{"compound": "CsBaCa2SiAs", "space_group": "P4/nmm, no. 129", "method": "r²SCAN", "magnetic moment [μB/atom]": 0.0}
{"compound": "NaLa3GeS3", "space_group": "I4132, no. 214", "method": "HSE06", "calculated band gap [eV]": 0.2}
{"compound": "Al13AsP10S3", "space_group": "P3, no. 143", "method": "r2SCAN+rVV10", "calculated least direct gap [eV]": 2.46}
{"compound": "barium nickel platinum silicide Ba4NiPt3Si4", "space_group": "R3, no. 146", "method": "r²SCAN", "magnetic moment [μB/atom]": 0.0}
{"compound": "CsCl-type TiFe", "system": "copper dissolved at low concentration", "method": "r²SCAN", "heat of solution of Cu [eV]": 0.33, "heat of solution of Cu at saturation [eV]": 0.62, "change of volume by one atom of Cu [Å³]": 2.9, "excess of the heat at saturation over that from the element [eV]": 0.29}
{"compound": "yttrium zirconium oxide Y2Zr5O13", "space_group": "P1, no. 1", "method": "r²SCAN", "density [g/cm³]": 5.81, "energy above competing phases [meV/atom]": 7, "cohesive energy [eV/atom]": 7.48}
{"compound": "zirconium boride Zr2B3", "space_group": "Cmcm, no. 63", "method": "r²SCAN", "bulk modulus [GPa]": 208}
{"compound": "calcium aluminum chromium oxide CaAlCrO4", "space_group": "P21/m, no. 11", "method": "HSE06", "calculated band gap [eV]": 4.5}
{"compound": "Er3Zn4Si4", "space_group": "C2/m", "method": "PBEsol", "formation energy [eV/atom]": -0.5}
{"compound": "CuZn23Mo7TcN32", "space_group": "Cm, no. 8", "system": "non-spin-polarized", "method": "r2SCANh", "formation energy [eV/atom]": -0.3}
{"compound": "chalcopyrite CuBS2", "system": "(1 1 0) surface plane, against: water", "method": "band alignment (HSE06, as a correction to r2SCAN+rVV10)", "margin for making hydrogen at pH 7 by HSE06 [eV]": 0.87, "margin for making oxygen at pH 7 by HSE06 [eV]": 0.64, "limiting margin for splitting neutral water by HSE06 at the most stable face [eV]": 0.64}
{"compound": "intermetallic Li2CuAl", "space_group": "F-43m, no. 216", "method": "r²SCAN", "formation energy [eV/atom]": -0.2}
{"compound": "iridium lead tin germanide Ir2PbSn3Ge2", "space_group": "P21/c, no. 14", "method": "r²SCAN", "density [g/cm³]": 10.48, "energy above competing phases [meV/atom]": 105, "cohesive energy [eV/atom]": 4.44, "states at Fermi level [per eV per atom]": 0.35}
{"compound": "(SF6)(F2)", "space_group": "C2/m, no. 12", "system": "(1 0 -1) surface plane", "method": "r2SCAN+rVV10", "surface energy [J/m2]": 0.1}
{"compound": "Ti4Fe3Co", "space_group": "R-3m", "method": "r²SCAN", "bulk modulus [GPa]": 143}
{"compound": "calcium scandium selenide CaScSe2", "space_group": "R-3m, no. 166", "method": "PBEsol", "density [g/cm³]": 4.59, "energy above competing phases [meV/atom]": 43, "states at Fermi level [per eV per atom]": 0.45}
{"compound": "LiZn2BO4", "space_group": "I-4, no. 82", "method": "r²SCAN", "volume [Å³/atom]": 9}
{"compound": "Cd3(SO4)F4", "space_group": "P-3, no. 147", "method": "HSE06+D3", "magnetic moment [μB/atom]": 0.0}
{"compound": "LiNbO3-type zinc metatitanate", "space_group": "R3c, no. 161", "method": "r²SCAN", "formation energy [eV/atom]": -2.6, "observed": "ZnTiO3 (R-3): formation enthalpy -309.1 kcal/mol (298 K)"}
{"compound": "intermetallic NaLa2Sc3", "space_group": "P-3m1, no. 164", "method": "r²SCAN", "formation energy [eV/atom]": 0.1}
{"compound": "CsLaTaNbO7", "space_group": "Cm, no. 8", "method": "HSE06", "calculated least direct gap [eV]": 3.55, "calculated band gap with spin-orbit coupling [eV]": 3.49}
{"compound": "vanadium molybdenum selenide V6MoSe14", "space_group": "P63/m, no. 176", "method": "r2SCAN+D4", "formation energy [eV/atom]": -0.8}
{"compound": "(H3O)3(NO2)(NO3)4", "space_group": "P63, no. 173", "method": "HSE06", "calculated least direct gap [eV]": 4.02}
{"compound": "intermetallic MoPt3", "space_group": "I4/mmm, no. 139", "method": "r²SCAN", "shear modulus [GPa]": 125, "Young's modulus [GPa]": 327}
{"compound": "Pa2N3Te", "space_group": "P4/nmm, no. 129", "method": "r²SCAN", "volume [Å³/atom]": 19}
{"compound": "silver fluoride Ag3F4", "space_group": "R-3m, no. 166", "system": "(12-38) surface plane", "method": "r2SCAN+rVV10", "surface energy [J/m2]": 0.5}
{"compound": "intermetallic Mg8TiHg6Zn", "space_group": "Pmm2, no. 25", "method": "r²SCAN", "formation energy [eV/atom]": -0.2}
{"compound": "KNaLa2Ag(BO3)3", "space_group": "Ima2, no. 46", "method": "r²SCAN", "shear modulus [GPa]": 43, "Young's modulus [GPa]": 111}
{"compound": "cesium scandium sulfide CsSc3S5", "space_group": "C2/m, no. 12", "system": "(2 0 -1) surface plane", "method": "r2SCAN+rVV10", "surface energy [J/m2]": 0.5}
{"compound": "nickel(II) telluride", "space_group": "P4/nmm, no. 129", "method": "PBEsol", "magnetic moment [μB/atom]": 0.0}
{"compound": "Bi7Cu8P16TeSe48", "space_group": "C2, no. 5", "method": "r2SCAN+D4", "volume [Å³/atom]": 25}
{"compound": "KSr4P2I3", "space_group": "Immm, no. 71", "method": "r²SCAN", "density [g/cm³]": 3.80, "energy above competing phases [meV/atom]": 64, "cohesive energy [eV/atom]": 3.48}